Simulation summary

At the PBE0-D3(BJ)//ωB97X-D3(BJ) level, the gas-phase ion-pair formation e⁻ + HfCl(OMe)2 → HfCl(OMe)⁺ + OCH3⁻ + e⁻ (remark: not checked against measurements) shows a thermochemical reaction threshold ΔE(0 K) of 10.32 eV.

According to PBE0-D3(BJ)//ωB97X-D3(BJ), the gas-phase ion-pair formation e⁻ + Ru(CO)3(PF3) → Ru(CO)3⁺ + PF3⁻ + e⁻ (remark: not checked against measurements) has a thermochemical reaction threshold ΔE(0 K) of 9.43 eV.

At the PBE0-D3(BJ)//ωB97X-D3(BJ) level, the gas-phase dissociative electron attachment e⁻ + GaMe2(SH) → GaMe(SH)⁻ + CH3 (remark: not checked against measurements) shows a thermochemical reaction threshold ΔE(0 K) of 1.52 eV.

According to B2GP-PLYP-D3(BJ)//ωB97X-D3(BJ), the gas-phase dissociative electron attachment e⁻ + AlMe2(NCO) → AlMe2 + NCO⁻ (remark: not checked against measurements) has a thermochemical reaction threshold ΔE(0 K) of 1.97 eV.

According to B2GP-PLYP-D3(BJ)//ωB97X-D3(BJ), the gas-phase ion-pair formation e⁻ + P(iPr)Cl2 → PCl2⁻ + iPr⁺ + e⁻ (remark: not checked against measurements) has a thermochemical reaction threshold ΔE(0 K) of 8.56 eV.

According to ωB97M-V//ωB97X-D3(BJ), the gas-phase dissociative ionization e⁻ + GaMe2(NHMe) → GaMe2 + NHMe⁺ (rearranged) + 2 e⁻ (remark: not checked against measurements) has a thermochemical reaction threshold ΔE(0 K) of 9.60 eV.

At the r2SCAN-D4//ωB97X-D3(BJ) level, the gas-phase dissociative ionization e⁻ + MoH2 → MoH + H⁺ + 2 e⁻ (remark: not checked against measurements) shows a thermochemical reaction threshold ΔE(0 K) of 15.98 eV.

According to B2GP-PLYP-D3(BJ)//ωB97X-D3(BJ), the gas-phase electron-impact dissociative ionization AlCl3(NH3) + e⁻ → NH3⁺ + AlCl3 + 2e⁻ (remark: not checked against measurements) has a thermochemical reaction threshold ΔE(0 K) of 11.64 eV.

According to CCSD(T)//ωB97X-D3(BJ), the gas-phase dissociative ionization e⁻ + AlH2(OMe) → AlH(OMe)⁺ + H + 2 e⁻ (remark: not checked against measurements) has a thermochemical reaction threshold ΔE(0 K) of 10.40 eV.

At the r2SCAN-D4//ωB97X-D3(BJ) level, the gas-phase ion-pair formation e⁻ + MoCl5(SMe) → MoCl5⁻ + SMe⁺ + e⁻ (remark: not checked against measurements) shows a thermochemical reaction threshold ΔE(0 K) of 6.03 eV.

According to r2SCAN-D4//ωB97X-D3(BJ), the reaction WF$_{5}$(NCO)(g) + e⁻ → WF$_{5}$(g) + NCO⁻(g) (remark: not checked against measurements) has a thermochemical reaction threshold ΔE(0 K) of 0.70 eV.

According to B2GP-PLYP-D3(BJ)//ωB97X-D3(BJ), the gas-phase dissociative electron attachment e⁻ + GeMe3(NCO) → GeMe3⁻ + NCO (remark: not checked against measurements) has a thermochemical reaction threshold ΔE(0 K) of 3.53 eV.